Computed values

When a vacancy on the Ga site near the interface of SiO2 on both polar surfaces of Al0.25Ga0.75N (interface 2: N-polar Al0.25Ga0.75N(000-1) against SiO2, site 3.9 Å into Al0.25Ga0.75N with 4 N neighbours) is calculated with DFT-r2SCAN (remark: one site in one model; a metastable level in HSE06; the defect moves or rebonds away from this site; a broken-symmetry spin state; the same calculation in HSE06 missed its lab check), the E_t − E_v (+2/+1), Al0.25Ga0.75N is 0.98 eV.

When N vacancy close to the Al0.25Ga0.75N(0001)/Al2O3 interface (Al0.25Ga0.75N side of interface 2, the N-face (000-1) of Al0.25Ga0.75N facing Al2O3, 6.1 Å in, 1 Al and 3 Ga neighbours) is calculated with DFT-HSE06 (remark: one site in one model; this method missed its lab check), the E_t − E_v (+3/+1), Al0.25Ga0.75N is 0.69 eV, the (+3/+1) charge transition level below the CBM of Al0.25Ga0.75N is 3.02 eV, the E_t − E_v (+3/+1), a-Al2O3 is 1.74 eV, the trap level (+3/+1) below E_C of a-Al2O3 is 3.70 eV, the E_t − E_v (+1/0), Al0.25Ga0.75N is 3.27 eV and the (+1/0) charge transition level below the CBM of Al0.25Ga0.75N is 0.44 eV.

When a nitrogen dangling bond with two Si neighbours and one Ga neighbour plus an added F atom, near the interface of Si3N4 grown on the polar faces of Al0.25Ga0.75N (1.4 Å on the a-Si3N4 side of interface 1, Al0.25Ga0.75N(0001) metal face) is calculated with DFT-r2SCAN (remark: one site in one model; one charge is only metastable; the glass itself may hold the carrier; a lower structure may be missing; the passivant doesn't stay bonded at the defect; the defect moves or rebonds away from this site; a nearby site is lower; a lower state of another sort isn't counted; the same calculation in HSE06 missed its lab check), the E_t − E_v (0/-1), Al0.25Ga0.75N is 0.44 eV.